Relaxed structures from a DFT study of Ga on Al's site near the interface of Al2O3 on cation-terminated In0.5Ga0.5As(001)

They can include metastable forms and reference structures, such as a clean host or a free molecule. Learned potentials proposed many of the starting structures, and made any amorphous part.

A periodic cell (Al57As48Ga29H2In28O98, charge -1, net moment 1 μB), relaxed in HSE06:
262
Lattice="11.849 0 0 0 11.7451 0 0.4268 0.5867 31.418" pbc="T T T"
In 6.458 5.663 0.018
Ga 9.026 3.084 0.165
Ga 2.672 3.264 0.304
In 0.108 5.981 0.347
In 6.097 11.722 0.494
Ga 2.906 9.032 0.718
Ga 8.931 9.264 0.735
As 4.392 4.702 1.546
As 7.622 1.71 1.69
As 10.222 4.616 1.72
As 7.542 7.439 1.734
As 1.658 1.598 1.816
As 10.541 10.766 1.75
As 1.584 7.434 1.909
As 4.37 10.513 1.98
In 5.922 3.199 3.092
Ga 9.043 0.268 3.213
In 11.854 3.105 3.171
Ga 3.131 6.045 3.24
In 11.834 9.091 3.244
Ga 8.879 6.069 3.253
In 5.984 8.901 3.27
Ga 3.017 0.266 3.378
As 1.683 4.56 4.618
As 7.627 10.473 4.61
As 4.455 1.729 4.71
As 10.299 1.727 4.748
As 7.528 4.578 4.68
As 10.303 7.529 4.678
As 1.648 10.471 4.743
As 4.37 7.533 4.768
In 6.042 0.188 6.122
In 0.104 6.065 6.103
Ga 8.949 9.021 6.133
In 11.907 0.225 6.184
Ga 3.034 3.154 6.156
Ga 8.922 3.172 6.185
In 6 6.069 6.195
Ga 3.013 9.032 6.209
As 1.667 1.702 7.629
As 7.578 1.679 7.636
As 4.386 4.61 7.638
As 10.333 4.637 7.604
As 1.64 7.55 7.629
As 7.585 7.581 7.627
As 4.418 10.507 7.617
As 10.305 10.481 7.617
Ga 3.042 0.23 9.083
Ga 8.959 0.214 9.092
In 5.995 3.16 9.113
In 11.907 3.162 9.103
Ga 3.025 6.092 9.084
Ga 8.977 6.115 9.072
In 5.98 9.033 9.113
In 11.894 9.025 9.101
As 7.61 4.66 10.539
As 1.647 10.516 10.532
As 4.398 1.694 10.569
As 10.326 1.675 10.563
As 1.641 4.665 10.557
As 4.395 7.532 10.559
As 10.329 7.546 10.585
As 7.587 10.502 10.566
In 6.037 0.268 12.043
Ga 3.02 3.196 11.992
Ga 8.981 3.196 12.004
Ga 2.987 9.007 11.966
Ga 8.942 9.014 12.027
In 6.035 6.115 12.054
In 11.931 6.111 12.1
In 11.923 11.964 12.056
As 4.38 10.474 13.362
As 1.631 1.788 13.467
As 7.614 1.79 13.495
As 4.415 4.624 13.471
As 10.348 4.608 13.547
As 10.304 10.465 13.489
As 1.652 7.622 13.562
As 7.623 7.565 13.563
Ga 3.058 12.002 14.749
Ga 3.054 6.085 14.93
In 5.987 9.129 14.901
Ga 8.983 12.014 14.894
In 5.95 3.169 15.011
In 11.942 3.203 15.101
Ga 9.004 6.056 15.054
In 11.78 8.973 15.067
As 1.582 10.688 16.209
As 4.488 1.453 16.345
As 7.448 10.76 16.325
As 4.498 7.544 16.375
As 10.368 1.582 16.493
As 7.62 4.535 16.524
As 1.783 4.675 16.497
As 10.353 7.427 16.682
Ga 2.883 9.03 17.398
Ga 8.743 9.111 17.507
Ga 3.089 2.898 17.658
In 6.411 6.441 17.811
In 0.43 0.503 18.014
Ga 8.878 2.837 18.003
O 1.528 7.958 18.143
In 6.098 0.415 18.288
In 0.43 6.153 18.256
O 7.367 8.156 18.412
O 1.645 2.111 18.631
O 7.865 1.528 18.955
O 4.357 3.319 18.987
H 9.671 3.738 18.999
O 2.81 10.007 19.071
O 8.748 10.151 19.151
O 3.482 6.038 19.538
O 4.357 0.702 19.628
Al 1.357 8.94 19.568
O 5.722 10.222 19.711
O 0.796 4.634 19.779
Al 4.647 4.822 19.817
O 6.147 5.803 19.823
Al 7.219 9.291 19.773
O 11.52 9.34 19.837
O 11.654 11.769 19.936
Al 1.205 2.969 20.105
Al 10.205 10.638 20.127
Al 4.044 10.781 20.124
O 11.833 6.982 20.501
Al 4.407 2.236 20.615
Al 8.046 1.493 20.766
O 11.503 2.515 20.834
O 6.308 2.204 20.946
O 2.314 8.315 20.922
Al 3.181 6.829 21.008
O 9.603 0.506 21.124
O 2.651 2.954 21.14
Al 0.536 5.538 21.241
O 7.256 8.208 21.221
Al 11.045 8.351 21.341
O 4.817 4.032 21.416
Al 6.268 6.707 21.375
O 9.642 9.554 21.442
O 8.608 3.114 21.526
Al 11.454 0.846 21.596
O 3.199 10.646 21.766
Al 10.342 3.305 21.948
Al 6.746 3.69 21.946
O 2.192 5.686 21.993
O 4.633 6.981 22.013
O 7.395 11.946 21.955
O 4.346 1.181 22.214
O 11.031 4.927 22.226
O 1.262 0.957 22.378
O 7.004 5.447 22.398
Al 2.19 9.274 22.405
Al 3.135 4.128 22.467
O 9.947 7.407 22.509
Al 8.546 8.57 22.513
O 0.382 9.073 22.507
Al 6.027 1.088 22.641
Al 9.017 11.518 22.82
Al 2.876 12.114 22.831
O 10.894 11.475 23.021
O 11.046 2.385 23.287
O 6.569 2.694 23.398
Al 10.378 6.029 23.483
O 1.662 3.799 23.647
O 2.89 8.13 23.586
O 4.236 4.851 23.696
O 8.569 9.982 23.686
Al 1.069 2.105 23.783
Al 3.892 6.652 23.815
Al 11.851 10.26 23.771
O 7.668 7.704 23.878
O 8.896 1.179 23.989
O 1.831 10.417 23.986
Al 7.436 5.99 24.056
O 2.794 1.367 24.336
O 9.064 5.19 24.281
O 6.25 12.176 24.408
O 11.811 6.383 24.474
Al 7.381 1.767 24.628
Al 1.261 5.152 24.763
Al 10.36 1.725 24.921
O 5.269 6.875 24.887
Al 2.41 9.066 25.004
Al 8.19 8.969 25.114
O 12.126 1.498 25.245
O 11.111 9.588 25.216
Al 5.109 4.807 25.254
O 6.892 4.839 25.275
O 2.716 5.973 25.281
O 6.414 9.54 25.643
O 9.547 7.571 25.675
Al 11.474 7.807 25.712
O 10.288 3.389 25.824
Al 8.597 4.147 25.764
Al 3.669 1.624 25.862
O 4.622 3.169 25.935
Al 6.024 11.261 25.92
O 7.868 2.512 26.106
O 1.314 8.347 26.146
O 3.733 8.987 26.074
Al 5.355 8.174 26.15
O 9.824 0.529 26.314
O 1.081 4.42 26.374
O 4.542 11.985 26.483
O 8.792 9.781 26.646
Al 10.457 10.562 26.684
Al 0.76 1.123 26.862
Al 2.762 5.197 27.005
O 4.661 5.416 26.959
O 2.374 1.683 27.104
Al 11.482 3.7 27.122
Al 9.539 6.612 27.146
O 11.299 6.665 27.145
O 6.886 7.394 27.066
O 12.188 11.222 27.065
O 8.859 5.018 27.347
O 6.942 11.969 27.293
Al 8.456 1.197 27.373
Al 2.739 8.267 27.477
Al 4.916 3.709 27.719
O 11.548 2.108 27.905
O 4.593 7.802 27.948
Ga 7.969 8.7 27.879
O 2.173 6.59 27.982
Al 5.798 6.329 28.123
O 3.167 3.941 28.233
O 10.982 9.472 28.258
O 4.882 2.15 28.42
O 6.387 4.578 28.445
Al 0.531 6.215 28.43
Al 5.174 12.121 28.401
O 4.856 10.313 28.529
O 8.864 2.559 28.573
O 9.185 7.5 28.627
O 2.084 9.571 28.59
Al 0.525 10.489 28.641
O 11.81 4.563 28.709
Al 3.04 2.125 28.771
Al 8.086 4.132 28.773
O 9.175 11.916 28.846
Al 10.473 1.411 29.224
Al 5.44 8.811 29.329
O 7.186 9.524 29.258
O 3.448 12.186 29.278
Al 10.545 8.275 29.477
Al 3.345 10.468 29.563
Al 7.776 11.17 29.636
O 6.117 7.086 29.728
O 11.771 11.833 29.686
O 11.876 7.134 29.809
O 6.363 12.19 29.863
O 1.68 2.294 29.951
Al 0.525 3.574 30.08
O 8.314 4.697 30.468
O 10.813 2.716 30.567
H 4.08 3.296 30.643
O 4.245 9.15 30.603
O 10.313 8.843 31.035
O 1.458 4.714 31.112
O 2.228 10.655 31.058
In 1.105 0.629 31.34
O 8.131 10.992 31.363

A periodic cell (Al115As96Ga57H4In56O196), relaxed in HSE06:
524
Lattice="11.849 11.7451 0 -11.849 11.7451 0 0.4268 0.5867 31.418" pbc="T T T"
In -5.299 5.609 0.033
In -11.403 11.853 0.04
In -5.413 17.429 0.008
Ga -2.756 3.108 0.13
O -4.012 10.526 0.131
Ga -2.824 14.858 0.125
Ga 2.648 3.292 0.245
In -0.39 6.57 0.28
Ga 2.697 15.044 0.292
In 0.111 17.752 0.326
In -5.707 11.77 0.465
In 6.1 11.752 0.478
Ga 2.923 9.037 0.732
Ga 8.896 9.265 0.714
Ga -8.921 9.173 0.832
Ga -2.852 9.254 0.836
As 4.372 4.725 1.525
As 4.421 16.479 1.546
As -1.587 4.694 1.672
As -4.214 13.509 1.688
As 7.648 13.483 1.664
As -1.616 16.392 1.706
As -4.316 19.193 1.732
As -4.292 7.435 1.761
As 10.474 10.749 1.804
As -1.243 10.789 1.797
As -10.18 13.379 1.82
As 1.696 13.372 1.812
As 1.533 7.449 1.858
As 1.625 19.201 1.878
As 4.384 10.546 1.98
As -7.416 10.611 2.023
In 0.049 3.19 3.118
In 0.02 14.875 3.145
In -5.934 14.995 3.072
In 5.951 14.961 3.083
Ga 3.091 6.062 3.201
Ga -2.786 12.042 3.202
Ga 9.019 12.065 3.243
Ga -2.959 17.839 3.248
Ga 3.16 17.814 3.245
In 0.011 20.841 3.24
Ga -2.943 6.051 3.269
In -5.835 8.931 3.275
In 5.99 8.932 3.261
In 0.064 9.123 3.285
Ga 3.045 12.043 3.387
Ga -8.853 12.071 3.399
As 1.687 4.598 4.641
As -4.199 10.502 4.62
As 7.627 10.495 4.629
As 1.697 16.327 4.613
As -1.527 1.804 4.713
As -4.312 4.59 4.698
As -1.532 7.567 4.681
As 4.349 7.566 4.735
As -10.19 10.489 4.746
As -7.388 13.526 4.717
As -1.54 13.516 4.741
As 4.475 13.515 4.72
As -4.314 16.349 4.676
As -1.538 19.304 4.682
As -7.466 7.576 4.768
As 1.687 10.52 4.783
In 0.056 0.273 6.145
In 0.108 6.108 6.11
Ga -2.88 9.048 6.147
Ga 8.961 9.055 6.147
In -5.8 11.969 6.11
In 6.049 11.964 6.132
In 0.117 17.836 6.096
Ga -2.909 3.193 6.197
Ga 3.043 3.195 6.172
In -5.837 6.1 6.185
In 5.992 6.109 6.157
Ga -8.827 9.061 6.222
Ga 3.038 9.059 6.226
In 0.064 12.014 6.177
Ga -2.92 14.95 6.185
Ga 3.049 14.933 6.166
As 1.673 1.718 7.626
As -1.507 4.671 7.617
As 4.401 4.659 7.643
As -4.251 7.599 7.633
As 1.66 7.574 7.645
As 7.588 7.595 7.619
As -7.421 10.545 7.621
As -1.529 10.525 7.626
As 4.433 10.541 7.639
As 10.322 10.532 7.614
As -4.256 13.444 7.64
As 7.599 13.44 7.65
As 1.68 13.473 7.638
As -1.508 16.416 7.608
As 4.399 16.398 7.645
As 1.655 19.311 7.637
In 0.073 3.188 9.093
Ga -2.864 6.137 9.088
Ga 3.042 6.122 9.103
In -5.855 9.063 9.102
In 0.058 9.055 9.093
In 6.004 9.06 9.109
Ga -8.802 12.003 9.09
Ga -2.879 11.987 9.108
Ga 3.051 12.004 9.099
Ga 8.975 11.984 9.113
In -5.846 14.933 9.096
In 0.071 14.94 9.095
In 6.005 14.93 9.101
Ga -2.869 17.886 9.077
Ga 3.04 17.865 9.103
In 0.055 20.801 9.081
As -10.196 10.532 10.539
As 1.655 10.535 10.547
As -4.235 16.422 10.547
As -4.236 4.674 10.553
As 1.656 4.68 10.562
As -1.508 7.58 10.585
As 4.42 7.569 10.575
As -4.249 10.518 10.573
As 7.608 10.515 10.579
As -7.444 13.476 10.566
As -1.507 13.459 10.576
As 4.409 13.476 10.575
As 10.346 13.456 10.579
As 1.653 16.429 10.566
As -1.51 19.327 10.577
As 4.415 19.315 10.571
Ga 3.029 3.219 12.002
Ga -2.894 9.032 12.035
Ga 3.006 9.036 11.979
Ga 8.961 9.03 12.04
In -5.807 12.039 12.021
In 6.048 12.036 12.025
Ga -2.863 14.969 12.015
Ga 3.027 14.966 12.004
Ga 8.988 14.963 12.018
Ga 3.001 20.782 11.977
In 0.094 6.135 12.082
In 6.048 6.136 12.064
In 0.085 11.992 12.062
In 11.938 11.989 12.063
In 0.089 17.886 12.081
In 6.044 17.881 12.062
As -7.457 10.51 13.363
As 4.398 10.506 13.366
As 1.652 1.804 13.485
As -1.487 4.641 13.545
As 4.418 4.654 13.483
As -1.537 10.49 13.494
As 10.317 10.488 13.5
As -4.229 13.547 13.488
As 7.625 13.541 13.494
As 1.648 13.552 13.485
As -1.491 16.392 13.545
As 4.416 16.4 13.485
As -4.205 7.573 13.576
As 1.666 7.634 13.554
As -4.2 19.318 13.581
As 1.662 19.381 13.556
Ga -8.774 12.018 14.771
Ga 3.073 12.015 14.764
Ga 3.062 6.115 14.942
In -5.865 9.136 14.881
In 5.993 9.137 14.89
Ga -2.863 12.036 14.896
Ga 8.993 12.034 14.906
Ga 3.057 17.861 14.944
In -0.04 9 15.047
In -5.873 14.945 14.998
In 5.973 14.941 14.996
In 0.09 3.22 15.091
Ga -2.83 6.06 15.068
In 0.083 14.968 15.089
Ga -2.829 17.809 15.078
In -0.037 20.746 15.057
As -10.257 10.71 16.226
As 1.589 10.709 16.215
As -4.406 10.764 16.305
As 7.453 10.762 16.319
As -7.329 13.23 16.34
As 4.517 13.223 16.335
As 4.512 7.566 16.379
As 4.505 19.315 16.379
As 1.769 4.7 16.492
As 10.379 13.348 16.496
As -1.484 13.352 16.487
As -4.216 16.294 16.535
As 7.638 16.285 16.527
As 1.766 16.442 16.493
As -1.462 7.447 16.666
As -1.455 19.193 16.681
Ga 2.903 9.055 17.393
Ga 2.905 20.806 17.409
Ga -3.095 9.113 17.491
Ga 8.765 9.115 17.513
Ga 3.083 14.652 17.646
Ga -8.754 14.666 17.652
In -5.431 6.449 17.795
In 6.418 6.455 17.818
In 0.429 0.518 18.026
In 0.414 12.262 18.007
Ga -2.982 14.578 18.008
Ga 8.875 14.573 18.01
O 1.533 7.999 18.135
O 1.543 19.748 18.164
In 0.482 6.197 18.283
In -5.748 12.147 18.282
In 6.099 12.15 18.286
In 0.498 17.942 18.293
O -4.461 8.158 18.395
O 7.388 8.168 18.407
O 1.652 2.127 18.607
O 1.631 13.874 18.602
O 7.86 13.245 18.936
O -4.005 13.258 18.937
H -2.209 3.722 19.028
O -7.493 15.096 18.971
O 4.354 15.074 18.956
H -2.209 15.466 19.026
O -9.004 10.03 19.086
O 2.841 10.019 19.069
O -3.086 10.166 19.109
O 8.777 10.161 19.14
O 3.44 6.056 19.539
O 3.418 17.764 19.509
Al 1.376 8.986 19.564
O -7.471 12.463 19.611
O 4.363 12.456 19.597
Al 1.385 20.74 19.59
O 0.769 4.636 19.745
O -6.089 10.263 19.671
O 5.752 10.265 19.679
Al 4.62 4.853 19.816
Al -4.604 9.298 19.758
Al 7.242 9.309 19.768
O -0.315 9.354 19.827
O 0.756 16.387 19.765
Al 4.616 16.576 19.796
O -5.731 17.582 19.817
O 6.104 17.57 19.788
O -0.203 11.784 19.922
O 11.682 11.781 19.949
O -0.308 21.102 19.85
Al 1.202 2.976 20.085
Al -1.643 10.644 20.117
Al 10.226 10.655 20.139
Al -7.772 10.802 20.139
Al 4.058 10.798 20.13
Al 1.183 14.718 20.084
O -0.047 6.96 20.437
O -0.029 18.723 20.475
Al -7.439 14.006 20.599
Al 4.413 13.991 20.591
O -0.333 2.514 20.825
Al -3.816 13.243 20.758
Al 8.051 13.228 20.757
O -0.362 14.27 20.818
O 2.287 8.324 20.923
O 6.311 13.946 20.912
O -5.544 13.977 20.924
O 2.317 20.073 20.938
Al 3.153 6.837 21.023
Al 3.147 18.566 20.981
O 2.646 2.961 21.111
O -2.263 12.246 21.105
O 9.618 12.251 21.121
O 2.636 14.696 21.103
Al 0.508 5.53 21.223
O -4.619 8.209 21.196
O 7.244 8.228 21.21
Al 0.503 17.279 21.243
Al -0.817 8.338 21.309
Al -0.792 20.106 21.346
Al -5.602 6.707 21.352
Al 6.246 6.731 21.38
O -2.233 9.524 21.384
O -7.048 15.795 21.406
O 4.803 15.767 21.382
O -2.204 21.305 21.433
O 8.61 14.845 21.507
O -3.25 14.866 21.507
Al -0.412 12.602 21.598
Al 11.474 12.605 21.628
O -8.608 10.638 21.787
O 3.193 10.643 21.762
Al -1.506 3.293 21.942
O 7.397 11.938 21.932
O -4.475 11.956 21.941
Al -1.522 15.053 21.942
Al 6.744 15.425 21.921
Al -5.103 15.459 21.93
O 2.159 5.676 21.98
O 4.609 6.978 22.015
O 2.167 17.43 21.984
O 4.601 18.691 21.972
O -0.832 4.915 22.212
O 4.345 12.923 22.179
O -7.505 12.954 22.19
O -0.844 16.677 22.235
Al 2.16 9.274 22.418
O -10.553 12.684 22.398
O 1.254 12.703 22.354
Al 3.105 15.848 22.445
O -4.863 17.21 22.387
O 6.985 17.18 22.353
Al 2.22 21.011 22.446
Al 3.124 4.127 22.455
O -1.913 7.386 22.464
Al -3.312 8.553 22.49
O 0.349 9.051 22.498
O -1.902 19.162 22.494
Al -3.307 20.32 22.503
O 0.405 20.812 22.517
Al 6.024 12.82 22.623
Al -5.827 12.864 22.632
Al -2.847 11.516 22.809
Al 9.03 11.51 22.81
Al -8.934 12.11 22.837
Al 2.87 12.124 22.804
O -0.969 11.458 22.991
O 10.915 11.454 23.021
O -0.783 2.344 23.259
O -0.825 14.102 23.259
O 6.566 14.425 23.369
O -5.282 14.465 23.379
Al -1.496 6.025 23.473
Al -1.505 17.792 23.492
O 1.677 3.77 23.634
O 2.862 8.117 23.586
O 1.623 15.533 23.609
O 2.941 19.872 23.616
O 4.214 4.833 23.708
O -3.252 9.964 23.654
O 8.564 9.986 23.673
O 4.208 16.542 23.672
Al 1.099 2.083 23.798
O -4.188 7.686 23.843
Al -0.046 10.232 23.773
Al 1.049 13.837 23.768
Al 3.861 18.336 23.767
Al 0.036 21.996 23.789
Al 3.864 6.64 23.852
O 7.644 7.715 23.851
Al -4.449 5.973 24.019
O 1.787 10.393 23.982
O -2.975 12.914 23.973
O 8.904 12.924 23.963
O 1.868 22.11 24.039
Al -4.481 17.755 24.065
O -2.815 5.157 24.231
O 2.787 13.112 24.31
O -2.827 16.962 24.279
O -0.041 6.359 24.434
O -5.637 12.229 24.397
O 6.248 12.168 24.385
O -9.005 13.044 24.373
O -0.057 18.141 24.468
Al -4.475 13.543 24.619
Al 7.384 13.501 24.601
Al 1.252 5.132 24.747
Al 1.224 16.884 24.733
O 5.302 18.561 24.755
O 5.267 6.884 24.875
Al -1.513 13.453 24.916
Al 10.368 13.462 24.912
Al 2.368 9.047 25.01
Al -3.604 8.946 25.102
Al 8.161 8.975 25.093
Al 2.474 20.759 25.072
O 0.293 1.488 25.248
O -0.795 9.568 25.216
O 0.258 13.23 25.223
Al 5.096 16.524 25.227
O 6.873 16.56 25.241
O 2.687 17.703 25.232
O -0.734 21.333 25.219
O 2.689 5.97 25.286
Al -6.766 16.473 25.261
O -4.995 16.577 25.268
O -5.428 9.563 25.414
O -2.319 7.543 25.571
O 6.384 9.542 25.622
O -2.33 19.349 25.641
Al -3.267 4.132 25.724
Al -0.406 7.772 25.689
Al -0.379 19.563 25.715
O -1.568 3.376 25.796
Al 3.659 13.363 25.843
O -1.569 15.136 25.805
Al -3.265 15.916 25.751
Al -6.385 8.17 25.909
Al -5.721 11.246 25.873
Al 6.013 11.263 25.904
Al -8.11 13.247 25.895
O 4.609 14.907 25.925
O -7.187 14.819 25.964
Al 5.321 8.18 26.137
O 1.271 8.323 26.147
O 3.692 8.963 26.08
O 7.851 14.245 26.082
O -3.961 14.291 26.071
O 1.322 20.102 26.196
O 3.799 20.555 26.191
O 1.09 4.349 26.335
O -2.045 12.26 26.301
O 9.805 12.28 26.293
O 1.056 16.136 26.335
O 4.529 11.98 26.461
O 8.753 9.797 26.624
O -7.218 11.85 26.561
O -3.171 9.703 26.691
Al -1.48 10.518 26.71
Al 10.418 10.569 26.656
Al 0.756 12.823 26.828
Al 0.775 1.118 26.868
O 4.606 5.375 26.943
O 4.61 17.184 26.913
Al 2.696 5.157 27.035
O 0.323 11.191 27.044
Al 2.712 16.913 26.971
Al -0.385 3.715 27.105
Al -2.388 6.63 27.08
O -0.621 6.577 27.06
O 6.835 7.414 27.061
O -5.197 7.488 27.089
O -9.411 13.271 27.139
O 2.36 13.413 27.075
Al -0.379 15.413 27.102
Al -2.365 18.394 27.11
O -0.608 18.415 27.125
O 0.295 22.973 27.069
O -4.849 12.074 27.219
O -3.045 5.009 27.286
O 6.923 11.969 27.285
O -3.049 16.818 27.311
Al -3.332 13.038 27.393
Al 8.434 12.955 27.355
Al 2.692 8.22 27.482
Al 2.688 19.913 27.577
Al -6.946 15.44 27.734
Al 4.889 15.462 27.705
O -0.291 2.113 27.891
Ga 7.924 8.724 27.862
O -0.282 13.827 27.882
O 2.049 18.255 27.943
O 2.078 6.556 27.999
O 4.537 7.774 27.958
Al -4.117 8.84 28.035
Al 5.742 6.337 28.114
Al 5.676 18.103 28.136
O 3.152 3.85 28.221
O -0.923 9.482 28.222
O 3.142 15.673 28.205
O -0.928 21.203 28.231
Al 0.395 6.258 28.444
Al 5.157 12.117 28.385
Al -6.385 12.172 28.361
O 4.864 13.894 28.401
Al 0.433 17.928 28.417
O 4.251 19.384 28.383
O -2.897 7.463 28.477
O -5.664 9.713 28.49
O 4.841 10.303 28.512
O -6.896 13.883 28.479
O -3.045 14.423 28.539
O -5.512 16.359 28.461
O 6.331 16.36 28.451
O 2.069 9.534 28.6
Al 0.502 10.428 28.605
O 8.853 14.33 28.555
O -2.716 19.257 28.609
Al 0.42 22.238 28.636
O -0.022 4.547 28.69
Al 3.024 13.857 28.738
Al 8.056 15.912 28.732
O -0.08 16.276 28.695
O 2.017 21.338 28.661
O 9.154 11.935 28.822
Al -8.727 13.748 28.774
Al -3.8 15.959 28.759
O -2.574 12.076 28.866
O -8.08 11.944 29.157
Al 10.449 13.179 29.195
Al 5.422 8.809 29.326
O 7.171 9.538 29.258
O 3.429 12.176 29.257
Al -1.218 13.133 29.263
Al -6.576 8.588 29.443
Al -1.758 8.487 29.456
O -3.299 9.517 29.499
Al -1.359 20.016 29.466
Al 3.332 10.454 29.553
Al 7.757 11.187 29.616
O 6.103 7.1 29.717
O -0.295 7.22 29.678
O -0.007 11.792 29.701
O 11.72 11.824 29.7
O -5.641 7.099 29.773
Al -8.765 10.511 29.753
Al -3.761 11.148 29.778
O -5.297 12.058 29.837
O -0.034 18.867 29.795
O 1.737 2.139 29.911
O 6.342 12.201 29.852
O 1.686 14.051 29.944
Al 0.631 3.526 30.015
Al 0.546 15.342 30.081
O -3.525 4.696 30.449
O -3.545 16.505 30.467
O -0.984 2.688 30.552
O 4.256 9.162 30.612
O -7.626 9.403 30.573
O -1.003 14.469 30.571
H 4.099 15.089 30.624
H -7.726 14.972 30.696
O -1.528 20.63 31.017
O 1.478 4.627 31.083
O 2.255 10.653 31.071
O 1.474 16.489 31.101
O -1.383 8.743 31.205
O -9.695 10.786 31.22
O 8.127 11.018 31.345
In 1.177 12.379 31.34
